r2SCAN+rVV10 predicts that Cs$_2$S$_3$O$_{10}$ (P$\bar{1}$, No. 2) has a net moment of 0.00 μB per atom.

GGA-PBEsol gives AgFe$_2$SnSe$_6$ (P$\bar{1}$, No. 2) a volume of 18.3 Å³ per atom.

r²SCAN gives the (112) surface plane of cristobalite-type boron arsenate (on: cation) an adsorption energy of H2O on a metal or metalloid ion of -1.51 eV, an adsorption energy of NH3 on a metal or metalloid ion of -2.08 eV and an adsorption energy of H2O on a metal or metalloid ion less that of NH3 of 0.56 eV.

HSE06 predicts that Ba$_3$AlN$_3$ (P2$_1$/c, No. 14) has a calculated least direct gap of 2.21 eV and a calculated band gap with spin-orbit coupling of 2.12 eV.

r²SCAN gives CeFeGe2 (P-1) a net moment of 0.00 μB per atom.

r²SCAN gives Y$_4$Pa$_3$Bi$_7$ (C2/m, No. 12) a volume of 32.1 Å³ per atom.

r2SCAN+rVV10 gives Mg$_8$Hg$_3$TcTe$_{12}$ (P1, No. 1) a net moment of 0.00 μB per atom.

r²SCAN predicts that the (103) surface plane of CdNi$_2$O$_4$ (I4$_1$/amd, No. 141) has an ionization potential of 5.47 eV.

HSE06 predicts that Na$_2$AgAs (Pnma, No. 62) has a calculated least direct gap of 1.43 eV.

r²SCAN gives the (021) surface plane of Na$_2$LiNbO$_4$ (P2/c, No. 13) a surface energy of 0.67 J/m².

HSEsol predicts that RbKNaInCl$_6$ (P2$_1$, No. 4) has an energy of formation of -1.76 eV per atom.

r²SCAN gives TiNbN$_2$ (P4/nmm, No. 129) a shear modulus of 157 GPa and a Young's modulus of 403 GPa.

r²SCAN predicts that Y$_3$Ga$_5$O$_{12}$ garnet has a net moment of 0.00 μB per atom.

r²SCAN predicts that Zr3Cu3Zn14 (Im-3) has a bulk modulus of 108 GPa.

r²SCAN predicts that a carbon interstitial defect in Pd$_4$AuIn (C2/m, No. 12) has a binding energy of one added C atom of -2.26 eV, a volume that one added C atom takes up of 11.1 Å³ and a change of the cell's net moment with one C atom added of 0.00 μB.

r²SCAN gives Na$_{13}$Nb$_4$O$_{17}$ (P$\bar{1}$, No. 2) a bulk modulus of 77 GPa.

r²SCAN gives the (0001) surface of La2BeGeO6 (R-3) (remark: may be polar) a surface energy of 1.66 J/m².

r²SCAN predicts that the (10$\bar{1}$7) surface plane of Au$_4$Hf$_3$O$_8$ (R$\bar{3}$m, No. 166) (remark: may be polar) has a surface energy of 1.08 J/m².

G0W0 with spin-orbit coupling gives PbMg$_{15}$Te$_{16}$ (I$\bar{4}$3m, No. 217) a calculated band gap of 2.81 eV.

HSEsol predicts that NbReO6 (R3m) has a calculated band gap of 2.82 eV.

r²SCAN predicts that Hf$_4$GaC$_3$ (R$\bar{3}$m, No. 166) has a mean surface energy of the equilibrium shape of 1.87 J/m², a flatness of the equilibrium shape of 1.02, an elongation of the equilibrium shape of 1, a sphericity of the equilibrium shape of 0.84 and a formation energy of a 5 nm particle of -0.739 eV per atom.

r²SCAN gives Cu$_2$CdSi$_3$Se$_8$ (C2, No. 5) a shear modulus of 21 GPa and a Young's modulus of 52 GPa.

r²SCAN gives the (001) surface plane of spinel magnesium manganite (I4$_1$/amd, No. 141) (another cut of the same face) a surface energy of 0.92 J/m².

HSE06 gives Cu$_6$Sn$_2$SiS$_9$ (C2, No. 5) a calculated band gap of 0.98 eV.

HSE06 predicts that K$_{15}$Ga$_7$Al$_8$O$_{28}$(NH$_2$)F$_3$ (P1, No. 1) has a calculated band gap of 4.96 eV.

HSE06+D3 predicts that CdIn$_2$GeN$_4$ (I$\bar{4}$2m, No. 121) has a volume of 13.9 Å³ per atom.

r²SCAN predicts that Li$_7$O$_3$F (P$\bar{3}$m1, No. 164) has a volume of 8.3 Å³ per atom.

r²SCAN predicts that Ni$_5$Pt$_3$O$_{12}$ (P1, No. 1) has a shear modulus of 92 GPa and a Young's modulus of 243 GPa.

HSEsol gives BaMg$_{16}$Zn$_{15}$Te$_{32}$ (P1, No. 1) a density of 4.66 g/cm³ and an energy above competing phases of 40 meV/atom.

GGA-PBEsol predicts that the (213) surface plane of TiVAl$_2$ (I4/mmm, No. 139) has a surface energy of 2.18 J/m².

r²SCAN gives fcc Hg (Fm-3m) a calculated band gap of 0.00 eV. In the lab, Hg (solid) shows a band gap of 0 eV (a metal, no gap).

an estimate of Ce³⁺'s light (r2SCAN+U ΔSCF and a learned potential's force constants, scaled to measurement) gives strontium aluminate (C2, No. 5) an estimated energy of Ce³⁺'s 5d-4f emission of 3.45 eV.